DFT results

1. CH2C(C)CH* + O* → CH2C(C)C* + OH* on Ru(0001): rev-vdW-DF2 (remark: not checked against measurements) surface reaction energy ΔE, each adsorbate in its own cell 0.93 eV
2. amorphous HfO2 network, reaction Hf-O + NH3 → Hf-NH2 + H-O of one molecule with one Hf-O bond, at one 2.2 Å bond picked as typical, with the attacked Hf bonded to 6 O, and the leaving O to 4 Hf at angles of 99°, 102° and 105° to the bond: PBE0-D3(BJ) on r2SCAN+rVV10 geometries (remark: the same calculation in r2SCAN+rVV10 missed its lab check on reaction energies; a learned potential made the glass; other bonds change too; the search is unsure in glasses with a metal; the attacked bond doesn't fully break) reaction energy relative to the gas-phase molecule and the pristine glass (negative = exothermic) 1.98 eV
3. amorphous La2Si2O7, reaction La-O + H2O → La-OH + H-O of one molecule with one La-O bond, at one 2.51 Å bond picked as typical, with the attacked La bonded to 7 O, and the leaving O to 1 Si and 2 La at angles of 97° and 136° to the bond: rev-vdW-DF2 on r2SCAN+rVV10 geometries (remark: the same calculation in r2SCAN+rVV10 missed its lab check on reaction energies; a learned potential made the glass; other bonds change too; the search is unsure in glasses with a metal) reaction energy relative to the gas-phase molecule and the pristine glass (negative = exothermic) 0.30 eV
4. TiH(NH)(a) → Ti(NH)(a) + H(a) on TiN(100)-N/Ti: rev-vdW-DF2 (remark: this method puts whole depositions too far uphill) surface reaction energy ΔE, each adsorbate in its own cell 1.18 eV
5. the reaction RuCl(CO)3* → RuCl(CO)2* + CO* on Al-terminated RuAl(100): optB88-vdW//rev-vdW-DF2 (remark: this method puts whole depositions too far uphill) surface reaction energy ΔE, each adsorbate in its own cell -0.11 eV
6. surface reaction C2H2(a) → CHC(a) + H(a) on the Si termination of TiSi(210) (unit cell axes b < c < a): r2SCAN+rVV10//rev-vdW-DF2 (remark: not checked against measurements) surface reaction energy ΔE, each adsorbate in its own cell 0.65 eV
7. a-SiO2 with an OH site density of 4.1 sites/nm², reaction O-H* + Hf(NMe2)4 → O-Hf(NMe2)3* + HNMe2 (Hf(NMe2)4 = tetrakis(dimethylamido)hafnium) at a full inhibitor layer of tris(dimethylamino)(methyl)silane (bound by SiMe(NMe2)3 + H* → SiC5H15N2* + C2H7N; 1.4 per nm²), less one molecule per cell,, 1.45 nm² cell: r2SCAN+rVV10 (remark: not checked against measurements; one patch of a glass that a learned potential made; other bonds change too; the slab has a lower form) reaction energy to the adsorbed products, relative to the separated reactants -3.06 eV, reaction energy including product desorption, relative to the separated reactants -2.29 eV
8. a-Al2O3 with an OH site density of 7.2 sites/nm², reaction imidazole → N2C3H3* + H* (by N-H scission), 1.11 nm² cell: HSE06-D3(BJ)//r2SCAN+rVV10 (remark: not checked against measurements; one patch of a glass that a learned potential made; the product is barely a minimum; the slab has a lower form) reaction energy to the adsorbed products, relative to the separated reactants 0.15 eV
9. bare TiSi2 (C54) (001), reaction Ru(tmm)(CO)3 → Ru(tmm)(CO)2* + CO* (Ru(tmm)(CO)3 = tricarbonyl(trimethylenemethane)ruthenium) at a full inhibitor layer of (dimethylamino)trimethylsilane (bound by SiMe3(NMe2) → SiC3H9* + C2H6N*; 1.3 per nm²), 1.57 nm² cell: r2SCAN+rVV10 (remark: not checked against measurements; the inhibitors move aside, over an unknown barrier; the slab has a lower form) reaction energy to the adsorbed products, relative to the separated reactants -1.16 eV
10. amorphous Si3N4 with surface densities of 4.3 NH2 and 4.3 NH per nm², reaction N-H* + butanal → N-(butanal·H)*, 1.16 nm² cell: r2SCAN+rVV10 (remark: not checked against measurements; includes a surface proton's move; its edge-sharing tetrahedra may be unusually reactive; one patch of a glass that a learned potential made; the slab has a lower form) ΔEr for forming the adsorbed products from the non-interacting reactants, with the surface annealed -0.24 eV
11. surface reaction CH3C(CH2)NH2_ads → CH3C(CH)NH2_ads + H_ads on single-crystal Co(0001): rev-vdW-DF2 (remark: not checked against measurements) surface reaction energy ΔE, each adsorbate in its own cell -0.18 eV
12. clean tungsten (110) surface, reaction MoCl5 → MoCl4* + Cl* at a full inhibitor layer of acetylacetone (enol) (bound by Hacac → C5H7O2* + ½ H2; 2.7 per nm²), less one molecule per cell,, 1.48 nm² cell: r2SCAN+rVV10 (remark: not checked against measurements; other bonds change too) reaction energy to the adsorbed products, relative to the separated reactants -6.63 eV
13. surface reaction CH2CCH_ads → CHCCH_ads + H_ads on single-crystal Cu(111): rev-vdW-DF2 (remark: not checked against measurements) surface reaction energy ΔE, each adsorbate in its own cell 0.58 eV
14. *Ta(C2H4)F4 → *TaF4 + *C2H4 on the Al-terminated (110) facet of Al3Ta: optB88-vdW//rev-vdW-DF2 (remark: this method puts whole depositions too far uphill) surface reaction energy ΔE, each adsorbate in its own cell 0.36 eV
15. reaction N2* → 2 N* on Co/Si-terminated CoSi(100) precovered with 15.4 Si per nm², 1.17 nm² cell: optB88-vdW//rev-vdW-DF2 (remark: not checked against measurements; the surface itself rearranges) surface reaction energy ΔE, each adsorbate in its own cell -2.70 eV
16. *CHCHNH2 → *CHCHNH + *H on NiSi2(111) (Si-terminated): RPBE//rev-vdW-DF2 (remark: not checked against measurements) surface reaction energy ΔE, each adsorbate in its own cell -0.31 eV
17. surface reaction CH3CH(CH3)N_ads → CH3C(CH3)N_ads + H_ads on single-crystal Ni(111): optB88-vdW//rev-vdW-DF2 (remark: not checked against measurements) surface reaction energy ΔE, each adsorbate in its own cell -0.01 eV
18. otherwise clean GaN(10-10), with one In atom in the nearest like top site that isn't bonded to the site, reaction H* + H* → H2(g) (recombinative desorption) at two bonded surface atoms (Ga-H and N-H), 1.32 nm² cell: r2SCAN+rVV10 (remark: not checked against measurements) reaction energy to the separated products 1.93 eV, ΔE_rxn (adsorbed products, before desorption) 1.77 eV, energy needed to release the adsorbed product into the gas phase 0.16 eV
19. the reaction Mo((CH3)3CN)* → Mo(CH3C(CH2)(CH3)N)* + H* on Mo(321): RPBE//rev-vdW-DF2 (remark: this method puts whole depositions too far uphill) surface reaction energy ΔE, each adsorbate in its own cell 0.14 eV
20. dissociation of NH2NH* into NH2* and NH* on Mo/N-terminated β-Mo2N(001): r2SCAN+rVV10//rev-vdW-DF2 (remark: not checked against measurements) surface reaction energy ΔE, each adsorbate in its own cell -1.85 eV
21. otherwise clean Si0.5Ge0.5(001) in its 2×1 reconstruction, reaction Cl* + H* → HCl(g) (recombinative desorption) at neighbouring atoms of two dimers in one row (Si-Cl and Si-H), 2.46 nm² cell: rev-vdW-DF2//r2SCAN+rVV10 (remark: not checked against measurements; one random arrangement of the alloy) reaction energy to the separated products 2.41 eV
22. reaction HI* + O* → OH* + I* on Al-terminated θ-CuAl2(001): rev-vdW-DF2 (remark: not checked against measurements) surface reaction energy ΔE, each adsorbate in its own cell -0.76 eV
23. reaction CH3NCH* → CH3NC* + H* on Ru/Si-terminated CsCl-type RuSi(110): rev-vdW-DF2 (remark: not checked against measurements) surface reaction energy ΔE, each adsorbate in its own cell 0.19 eV
24. a-Ta2O5 with an OH site density of 4.7 sites/nm², reaction Hf(NMe2)4 → HfC8H24N4(H2)* (in which the surface's O-H bond parts, with what it took from the surface in brackets; Hf(NMe2)4 = tetrakis(dimethylamido)hafnium) at a full inhibitor layer of bis(dimethylamino)dimethylsilane (bound by SiMe2(NMe2)2 + H* → SiC4H12N* + C2H7N; 3.1 per nm²), less one molecule per cell,, 1.27 nm² cell: HSE06-D3(BJ)//r2SCAN+rVV10 (remark: not checked against measurements; one patch of a glass that a learned potential made; the slab has a lower form) reaction energy to the adsorbed products, relative to the separated reactants -1.83 eV
25. cleavage of hydrogen from surface-bound SiH2, with SiH and H both staying adsorbed, on tetragonal WSi2(112) terminated by silicon: RPBE//rev-vdW-DF2 (remark: not checked against measurements) surface reaction energy ΔE, each adsorbate in its own cell -0.22 eV
26. *Al(CH3CH(CH2)CH3)3 + *RhCl(PF3)2 → *Al(CH3CH(CH2)CH3)3Cl + *Rh(PF3)2 step over the Al–Rh-terminated RhAl (110) facet: rev-vdW-DF2 (remark: this method puts whole depositions too far uphill) surface reaction energy ΔE, each adsorbate in its own cell -0.48 eV
27. SiClI* ⟶ SiCl* + I* at the Si-terminated (011) facet of PtSi (lattice constants b < a < c): RPBE//rev-vdW-DF2 (remark: not checked against measurements) surface reaction energy ΔE, each adsorbate in its own cell -0.57 eV
28. amorphous silicon nitride with excess silicon and 13 at.% incorporated H (SiN:H, simulated as Si52N56H16), reaction Si-N + H2 → Si-H + H-N of one molecule with one Si-N bond, lowest found in a search over such bonds: r2SCAN+rVV10 (remark: this method missed its lab check on reaction energies; the glass is a bond-switching model) reaction energy relative to the gas-phase molecule and the pristine glass (negative = exothermic) -0.72 eV
29. the reaction CO* → C* + O* on Si-terminated Mo5Si3(110): r2SCAN+rVV10//rev-vdW-DF2 (remark: not checked against measurements) surface reaction energy ΔE, each adsorbate in its own cell -0.29 eV
30. Si(100)-(2×1), with one Cl on each dimer atom, reaction MoO2Cl2 → MoOCl* + O* + Cl* (in which further bonds part too, opening one of the surface's Si-Si bonds, with one of its O inserted into a bond of the surface), 1.18 nm² cell: rev-vdW-DF2//r2SCAN+rVV10 (remark: not checked against measurements; other bonds change too) reaction energy to the adsorbed products, relative to the separated reactants 1.14 eV
31. the reaction CH2CH(CH)O* + O* → CH2CH(C)O* + OH* on Rh(211): optB88-vdW//rev-vdW-DF2 (remark: not checked against measurements) surface reaction energy ΔE, each adsorbate in its own cell -0.50 eV
32. H2O* + Cl* → HCl* + OH* on the Si-terminated IrSi(011) surface (b < a < c): r2SCAN+rVV10//rev-vdW-DF2 (remark: not checked against measurements) surface reaction energy ΔE, each adsorbate in its own cell 0.63 eV